Relaxed structures from a DFT study of S on Sb's site at the Al core of the 30° Shockley partial in AlSb (F-43m)

They can include metastable forms and reference structures, such as a clean host or a free molecule. Learned potentials proposed many of the starting structures, and made any amorphous part.

The defect in the dipole's cell (Al288SSb287, charge -1), relaxed in r2SCAN:
576
Lattice="23.3494 -21.4254 1.0394 22.1577 21.4254 -0.9375 0 0 17.4789" pbc="T T T"
Sb 13.611 10.244 -0.407
Al 16.151 11.128 -0.267
Al 31.3 11.156 -0.323
Sb 18.73 6.681 -0.218
Sb 26.314 6.673 -0.177
Al 21.257 7.563 -0.179
Al 28.823 7.568 -0.234
Sb 21.233 10.239 -0.191
Sb 28.796 10.236 -0.235
Al 23.758 11.13 -0.182
Sb 16.18 13.814 -0.238
Al 18.721 14.696 -0.156
Al 26.286 14.703 -0.17
Al 26.393 4.003 -0.12
Sb 23.765 13.805 -0.141
Sb 18.784 17.373 -0.062
Sb 26.321 17.376 -0.084
Al 16.519 0.436 0.028
Al 21.324 18.279 -0.029
Sb 14.047 -0.47 0.059
Al 29.274 -3.119 0.248
Al 14.111 -3.145 0.274
Sb 34.452 -3.909 0.402
Al 11.687 -6.811 0.504
Al 34.442 -6.62 0.518
Sb 11.674 -4.184 0.508
Sb 9.146 -7.619 0.655
Al 6.678 -3.126 0.8
Al 36.987 -3.032 0.905
Sb 6.76 -0.442 1.011
Al 4.292 0.463 1.061
Sb 44.862 -0.464 1.181
Al 42.375 0.448 1.24
Sb 4.605 3.132 1.331
Sb 37.151 -0.333 1.356
Al 7.186 3.988 1.416
Sb 7.239 6.677 1.502
Al 37.425 4.042 1.638
Sb 37.571 6.701 1.664
Al 9.793 7.538 1.69
Sb 12.429 3.054 1.815
Al 32.578 7.64 1.807
Sb 32.573 10.29 1.839
Al 12.343 11.166 1.753
S 35.073 3.316 1.854
Al 14.954 3.986 1.94
Sb 14.908 6.672 1.859
Sb 30.093 6.687 1.942
Sb 17.429 10.245 1.93
Al 30.152 4.016 2.007
Sb 22.53 6.673 2.014
Al 17.442 7.563 1.953
Al 25.047 7.563 2.008
Sb 25.017 10.234 1.999
Al 19.962 11.129 1.991
Al 27.533 11.126 1.959
Sb 19.98 13.807 2.031
Sb 27.53 13.792 1.998
Sb 32.796 -0.392 2.099
Sb 20.084 3.115 2.058
Sb 27.657 3.107 2.071
Al 22.603 4 2.075
Al 22.51 14.7 2.054
Sb 22.56 17.376 2.147
Al 25.089 18.285 2.125
Sb 10.368 -0.655 2.173
Sb 17.75 -0.452 2.25
Sb 25.304 -0.461 2.213
Al 12.753 0.406 2.222
Al 20.246 0.444 2.219
Al 27.81 0.434 2.175
Sb 20.378 -18.298 2.405
Al 22.908 -17.389 2.368
Sb 22.989 -14.713 2.446
Al 22.988 -6.695 2.445
Sb 22.93 -4.02 2.368
Al 17.872 -3.123 2.386
Al 25.45 -3.133 2.375
Al 17.951 -13.839 2.509
Al 25.522 -13.821 2.457
Sb 17.96 -11.162 2.533
Sb 25.55 -11.142 2.483
Al 20.483 -10.263 2.484
Al 28.086 -10.255 2.532
Sb 20.467 -7.588 2.461
Sb 28.084 -7.571 2.497
Al 15.425 -6.696 2.535
Sb 15.373 -4.027 2.465
Sb 30.589 -3.98 2.476
Al 33.122 -3.044 2.525
Al 30.619 -6.67 2.576
Al 35.067 0.902 2.604
Sb 33.165 -11.184 2.682
Al 12.943 -10.281 2.668
Sb 12.931 -7.631 2.693
Sb 35.715 -7.556 2.733
Al 10.403 -3.23 2.672
Al 7.885 -6.74 2.861
Sb 7.894 -4.085 2.94
Al 38.259 -6.687 2.968
Sb 38.31 -3.997 3.054
Al 40.881 -3.144 3.169
Sb 3.058 -0.457 3.239
Al 8.183 0.418 3.178
Al 0.572 0.455 3.302
Sb 41.127 -0.473 3.404
Al 38.632 0.389 3.504
Sb 8.488 3.077 3.6
Sb 38.712 3.092 3.743
Al 11.071 3.902 3.933
Al 33.923 4.137 3.937
Sb 11.072 6.613 3.906
Al 36.373 7.63 3.873
Sb 33.854 6.776 3.955
Al 13.606 7.546 4.02
Sb 13.611 10.247 3.964
Al 31.312 11.148 4.049
Sb 31.469 3.1 4.138
Al 28.83 7.577 4.132
Sb 28.801 10.244 4.133
Al 16.148 11.141 4.101
Sb 16.169 13.831 4.129
Sb 16.264 3.106 4.163
Al 18.79 3.999 4.224
Sb 18.727 6.677 4.153
Sb 26.321 6.675 4.19
Al 21.255 7.562 4.192
Sb 21.233 10.238 4.178
Al 23.758 11.13 4.188
Sb 23.769 13.805 4.228
Al 18.714 14.7 4.218
Al 26.291 14.703 4.2
Al 31.519 0.406 4.303
Sb 23.882 3.109 4.271
Al 26.391 4.002 4.25
Sb 18.768 17.377 4.318
Sb 26.335 17.377 4.284
Al 21.309 18.282 4.345
Sb 21.536 -0.452 4.405
Sb 29.024 -0.46 4.399
Al 16.452 0.436 4.413
Al 24.038 0.438 4.389
Sb 24.149 -18.291 4.544
Al 21.657 -3.124 4.542
Sb 13.955 -0.472 4.469
Al 19.089 -17.396 4.577
Al 26.698 -17.393 4.56
Sb 26.778 -14.713 4.644
Al 21.728 -13.825 4.636
Sb 24.262 -7.582 4.638
Al 19.209 -6.687 4.645
Sb 19.149 -4.017 4.571
Sb 26.736 -4.023 4.581
Al 14.101 -3.141 4.648
Al 29.261 -3.122 4.625
Sb 19.201 -14.723 4.678
Al 29.325 -13.835 4.715
Sb 21.748 -11.148 4.665
Sb 29.359 -11.147 4.729
Al 24.276 -10.258 4.663
Al 16.723 -10.247 4.727
Sb 16.697 -7.581 4.709
Al 26.791 -6.698 4.667
Sb 14.214 -11.148 4.83
Al 31.901 -10.26 4.843
Sb 31.916 -7.559 4.784
Sb 34.483 -3.912 4.772
Al 11.657 -6.722 4.878
Al 34.449 -6.622 4.883
Sb 11.618 -4.061 4.883
Sb 9.145 -7.618 5.026
Al 6.703 -3.146 5.166
Al 35.117 0.8 5.233
Al 37.056 -3.106 5.257
Sb 6.861 -0.465 5.335
Al 4.372 0.452 5.409
Sb 44.804 -0.459 5.571
Al 42.306 0.446 5.644
Sb 37.388 -0.47 5.702
Sb 4.619 3.127 5.694
Al 7.193 3.99 5.773
Sb 7.243 6.678 5.864
Al 37.62 4.11 5.983
Sb 37.637 6.761 6.033
Sb 35.126 3.292 6.135
Al 9.795 7.536 6.059
Al 12.341 11.167 6.124
Sb 12.409 3.05 6.187
Sb 14.903 6.663 6.232
Al 32.596 7.596 6.195
Sb 32.582 10.258 6.207
Al 14.945 3.975 6.316
Al 30.188 4.017 6.332
Sb 30.097 6.684 6.305
Al 17.437 7.56 6.321
Sb 17.427 10.242 6.295
Al 27.536 11.122 6.331
Sb 32.97 -0.374 6.438
Sb 20.087 3.116 6.428
Sb 27.68 3.111 6.426
Al 22.606 4 6.447
Sb 22.533 6.673 6.383
Al 25.051 7.561 6.376
Sb 25.018 10.233 6.369
Al 19.962 11.125 6.36
Sb 19.982 13.802 6.397
Sb 27.528 13.789 6.372
Al 22.512 14.698 6.421
Sb 22.565 17.374 6.509
Al 25.093 18.286 6.488
Sb 17.768 -0.454 6.59
Sb 25.285 -0.459 6.599
Al 12.643 0.402 6.634
Al 20.261 0.444 6.572
Al 27.782 0.439 6.574
Al 22.877 -17.393 6.728
Sb 22.931 -4.014 6.74
Al 17.875 -3.126 6.747
Al 25.45 -3.129 6.747
Sb 20.334 -18.296 6.755
Sb 22.979 -14.716 6.814
Al 25.514 -13.822 6.827
Sb 20.475 -7.57 6.834
Al 22.994 -6.686 6.816
Sb 15.377 -4.033 6.827
Sb 30.598 -3.981 6.838
Al 17.987 -13.787 6.88
Sb 17.985 -11.122 6.905
Sb 25.547 -11.142 6.851
Al 28.084 -10.256 6.902
Al 20.502 -10.241 6.855
Sb 28.086 -7.572 6.866
Al 15.428 -6.701 6.898
Al 30.622 -6.67 6.943
Al 33.131 -3.033 6.878
Al 12.944 -10.288 7.025
Sb 12.932 -7.636 7.024
Sb 33.165 -11.186 7.052
Sb 35.71 -7.557 7.107
Al 10.394 -3.236 7.133
Al 7.884 -6.746 7.235
Sb 7.884 -4.091 7.329
Al 38.256 -6.698 7.356
Sb 38.3 -4.014 7.465
Al 40.861 -3.138 7.553
Sb 10.42 -0.646 7.575
Sb 3.086 -0.455 7.572
Al 8.047 0.441 7.584
Al 0.599 0.455 7.642
Sb 41.026 -0.458 7.819
Al 38.524 0.476 7.958
Sb 8.461 3.089 7.974
Sb 38.777 3.147 8.154
Al 36.374 7.623 8.241
Al 11.059 3.894 8.31
Sb 11.065 6.607 8.278
Sb 13.609 10.243 8.333
Al 33.858 4.089 8.379
Sb 33.86 6.746 8.368
Al 13.6 7.543 8.389
Al 31.312 11.134 8.41
Sb 16.275 3.105 8.533
Sb 31.399 3.136 8.538
Sb 18.731 6.683 8.522
Al 28.834 7.561 8.506
Sb 21.233 10.239 8.549
Sb 28.803 10.229 8.502
Al 16.15 11.127 8.471
Sb 16.179 13.811 8.5
Al 31.619 0.475 8.602
Sb 23.893 3.109 8.639
Al 18.797 4.005 8.594
Al 26.408 4.001 8.613
Sb 26.322 6.671 8.559
Al 21.259 7.563 8.562
Al 23.759 11.128 8.56
Sb 23.764 13.804 8.6
Al 18.72 14.694 8.583
Al 26.287 14.701 8.571
Sb 29.111 -0.449 8.736
Sb 18.783 17.371 8.677
Sb 26.32 17.375 8.656
Al 21.323 18.279 8.71
Sb 14.047 -0.471 8.799
Sb 21.513 -0.451 8.782
Al 16.52 0.436 8.768
Al 24.016 0.437 8.768
Sb 24.145 -18.29 8.899
Al 26.696 -17.395 8.918
Sb 19.141 -4.012 8.943
Sb 26.746 -4.014 8.948
Al 21.651 -3.122 8.912
Al 19.137 -17.39 8.983
Sb 26.778 -14.716 9.007
Al 21.734 -13.818 9.01
Sb 21.757 -11.142 9.036
Al 24.282 -10.253 9.034
Sb 24.269 -7.576 9.007
Al 19.203 -6.683 9.017
Al 26.797 -6.691 9.035
Al 14.112 -3.146 9.013
Al 29.273 -3.118 8.987
Sb 19.212 -14.712 9.051
Al 29.326 -13.843 9.082
Sb 29.358 -11.154 9.098
Al 16.717 -10.244 9.1
Sb 16.69 -7.577 9.083
Sb 34.463 -3.908 9.146
Sb 14.206 -11.143 9.202
Al 31.898 -10.262 9.211
Sb 31.911 -7.563 9.155
Al 11.688 -6.814 9.244
Sb 11.674 -4.187 9.247
Al 34.442 -6.617 9.255
Sb 9.151 -7.636 9.39
Al 6.678 -3.129 9.541
Al 37.021 -3.067 9.648
Sb 6.758 -0.445 9.752
Al 4.29 0.462 9.8
Sb 44.856 -0.464 9.917
Al 42.367 0.448 9.975
Sb 37.179 -0.404 10.11
Sb 4.596 3.133 10.068
Al 7.178 3.987 10.154
Sb 7.236 6.676 10.241
Al 37.576 4.088 10.374
Sb 37.627 6.745 10.407
Al 9.79 7.536 10.429
Al 12.34 11.165 10.492
Sb 12.429 3.053 10.554
Sb 35.07 3.272 10.583
Sb 14.908 6.671 10.599
Al 32.589 7.625 10.564
Sb 32.578 10.279 10.584
Al 14.954 3.986 10.68
Sb 30.101 6.681 10.685
Al 17.441 7.564 10.693
Al 25.056 7.558 10.748
Sb 17.427 10.246 10.671
Sb 25.023 10.23 10.739
Al 19.962 11.128 10.731
Al 27.542 11.119 10.699
Sb 27.533 13.786 10.738
Sb 32.747 -0.452 10.85
Sb 20.094 3.117 10.798
Sb 27.665 3.108 10.811
Al 22.618 3.999 10.817
Al 30.165 4.009 10.752
Sb 22.536 6.673 10.754
Sb 19.978 13.807 10.771
Al 22.508 14.7 10.793
Sb 10.367 -0.658 10.919
Al 27.819 0.435 10.912
Sb 22.558 17.376 10.887
Al 25.087 18.285 10.864
Sb 25.312 -0.458 10.951
Sb 17.753 -0.45 10.989
Al 12.753 0.405 10.961
Al 20.25 0.445 10.958
Sb 20.385 -18.298 11.143
Al 22.91 -17.392 11.106
Sb 22.933 -4.013 11.107
Al 17.874 -3.121 11.125
Al 25.453 -3.129 11.113
Sb 22.988 -14.716 11.185
Al 25.52 -13.825 11.197
Sb 25.547 -11.147 11.222
Al 20.5 -10.243 11.223
Sb 20.476 -7.572 11.2
Sb 28.073 -7.585 11.237
Al 22.995 -6.686 11.184
Sb 15.375 -4.026 11.205
Sb 30.565 -4.013 11.213
Al 17.979 -13.796 11.25
Sb 17.983 -11.129 11.273
Al 28.081 -10.265 11.271
Al 15.425 -6.694 11.275
Al 30.605 -6.693 11.315
Al 33.089 -3.08 11.263
Sb 33.163 -11.187 11.421
Al 12.946 -10.284 11.411
Sb 12.933 -7.633 11.434
Al 10.403 -3.235 11.411
Al 35.05 0.728 11.369
Sb 35.713 -7.559 11.473
Al 7.891 -6.754 11.599
Al 38.262 -6.706 11.715
Sb 7.896 -4.096 11.679
Sb 38.32 -4.025 11.806
Al 40.883 -3.149 11.911
Al 8.181 0.419 11.917
Sb 3.054 -0.457 11.977
Al 0.568 0.455 12.039
Sb 41.135 -0.478 12.146
Al 38.645 0.395 12.245
Sb 8.485 3.078 12.337
Sb 38.794 3.095 12.504
Sb 11.07 6.613 12.645
Al 36.371 7.623 12.607
Al 11.069 3.902 12.671
Sb 13.61 10.247 12.704
Al 33.87 4.171 12.81
Sb 33.84 6.807 12.754
Al 13.604 7.547 12.759
Al 16.148 11.138 12.846
Al 31.321 11.133 12.798
Sb 16.266 3.106 12.902
Sb 31.433 3.1 12.925
Sb 18.728 6.677 12.891
Sb 26.329 6.671 12.934
Al 21.257 7.561 12.93
Al 28.84 7.57 12.876
Sb 21.234 10.237 12.916
Sb 28.806 10.238 12.877
Al 23.76 11.128 12.926
Sb 16.169 13.826 12.88
Al 26.293 14.701 12.937
Sb 23.9 3.111 13.018
Al 18.793 3.999 12.962
Al 26.415 3.999 13.003
Sb 23.769 13.804 12.966
Al 18.713 14.698 12.96
Sb 26.335 17.376 13.022
Sb 29.02 -0.466 13.142
Sb 21.54 -0.45 13.144
Al 24.044 0.439 13.128
Al 31.515 0.403 13.056
Sb 18.768 17.376 13.062
Al 21.308 18.282 13.087
Sb 13.957 -0.473 13.208
Al 16.453 0.436 13.152
Sb 24.142 -18.291 13.291
Al 19.137 -17.397 13.347
Al 26.692 -17.395 13.303
Sb 19.151 -4.014 13.312
Sb 26.73 -4.026 13.321
Al 21.659 -3.121 13.281
Sb 19.214 -14.719 13.417
Sb 26.776 -14.715 13.384
Al 21.734 -13.822 13.378
Sb 21.753 -11.145 13.405
Al 24.278 -10.257 13.404
Sb 16.699 -7.577 13.45
Sb 24.261 -7.582 13.378
Al 19.21 -6.684 13.386
Al 26.789 -6.701 13.407
Al 14.101 -3.142 13.388
Al 29.253 -3.128 13.361
Al 29.323 -13.838 13.455
Sb 29.357 -11.15 13.469
Al 16.723 -10.243 13.467
Sb 31.914 -7.564 13.524
Sb 34.479 -3.913 13.51
Sb 14.218 -11.152 13.572
Al 31.899 -10.263 13.583
Al 11.658 -6.725 13.617
Al 34.447 -6.621 13.622
Sb 11.619 -4.063 13.622
Sb 9.149 -7.629 13.77
Al 6.704 -3.148 13.902
Al 37.06 -3.111 13.994
Al 35.106 0.716 13.989
Sb 6.86 -0.467 14.072
Al 4.371 0.452 14.147
Sb 44.81 -0.46 14.313
Al 42.315 0.448 14.382
Sb 4.62 3.127 14.434
Sb 37.415 -0.483 14.45
Al 7.193 3.99 14.513
Sb 7.243 6.679 14.605
Al 37.6 4.086 14.7
Sb 37.632 6.742 14.767
Al 9.795 7.536 14.799
Sb 12.409 3.051 14.924
Al 12.341 11.168 14.864
Sb 35.125 3.212 14.969
Sb 14.903 6.664 14.97
Al 32.595 7.599 14.972
Sb 17.428 10.24 15.037
Sb 32.582 10.261 14.98
Al 14.944 3.975 15.053
Al 30.207 4.015 15.112
Sb 22.533 6.673 15.122
Sb 30.098 6.683 15.061
Al 17.438 7.558 15.061
Al 25.051 7.561 15.113
Sb 25.018 10.232 15.107
Al 19.963 11.124 15.099
Al 27.535 11.122 15.068
Sb 19.983 13.802 15.137
Sb 27.528 13.789 15.11
Sb 32.948 -0.403 15.199
Sb 20.088 3.115 15.166
Sb 27.694 3.111 15.2
Al 22.607 3.999 15.184
Al 22.513 14.698 15.159
Sb 22.567 17.374 15.249
Al 25.095 18.286 15.227
Sb 17.768 -0.454 15.329
Sb 25.283 -0.46 15.341
Al 20.262 0.444 15.31
Al 27.78 0.437 15.315
Al 12.644 0.403 15.372
Sb 20.345 -18.296 15.535
Al 22.884 -17.394 15.49
Sb 22.93 -4.015 15.481
Al 17.876 -3.126 15.487
Al 25.449 -3.13 15.487
Sb 22.98 -14.717 15.558
Al 17.981 -13.796 15.611
Al 25.515 -13.823 15.569
Sb 17.982 -11.129 15.643
Sb 25.546 -11.144 15.593
Al 28.082 -10.26 15.643
Al 20.499 -10.244 15.594
Sb 20.473 -7.573 15.574
Sb 28.08 -7.577 15.606
Al 15.428 -6.701 15.639
Al 22.992 -6.688 15.556
Sb 15.378 -4.032 15.568
Sb 30.583 -3.995 15.575
Al 33.111 -3.052 15.614
Al 30.615 -6.68 15.681
Sb 33.165 -11.186 15.793
Al 12.943 -10.287 15.762
Sb 12.932 -7.636 15.766
Sb 35.709 -7.554 15.847
Al 10.394 -3.236 15.871
Al 7.883 -6.744 15.972
Al 38.252 -6.69 16.103
Sb 7.884 -4.09 16.066
Sb 38.291 -4 16.216
Al 40.858 -3.136 16.294
Sb 10.419 -0.646 16.306
Sb 3.089 -0.455 16.312
Al 8.047 0.442 16.32
Al 0.603 0.455 16.383
Sb 41.044 -0.457 16.564
Al 38.547 0.471 16.685
Sb 8.463 3.089 16.712
Sb 38.713 3.145 16.913
Al 11.061 3.895 17.049
Sb 11.066 6.607 17.018
Al 36.372 7.624 16.964
Sb 33.882 6.695 17.142
Al 13.601 7.543 17.128
Al 31.605 0.459 17.343
Sb 16.273 3.105 17.27
Sb 31.464 3.127 17.331
Al 18.793 4.004 17.33
Al 33.956 4.027 17.25
Sb 23.883 3.108 17.382
Sb 21.509 -0.454 17.522
Sb 29.101 -0.452 17.482
Al 24.011 0.435 17.508
Sb 24.158 -18.291 17.65
Al 19.101 -17.388 17.747
Al 26.705 -17.394 17.663
Sb 26.782 -14.715 17.749
Sb 24.267 -7.578 17.748
Sb 19.139 -4.016 17.684
Sb 26.746 -4.015 17.69
Al 21.649 -3.125 17.653
Sb 19.203 -14.716 17.789
Al 21.73 -13.822 17.752
Al 29.329 -13.841 17.823
Sb 29.36 -11.152 17.838
Sb 21.752 -11.146 17.776
Al 16.716 -10.251 17.837
Al 24.279 -10.255 17.775
Sb 16.689 -7.583 17.823
Al 19.201 -6.688 17.757
Al 26.796 -6.692 17.776
Sb 14.203 -11.145 17.94
Sb 31.91 -7.56 17.895
Al 31.899 -10.26 17.953
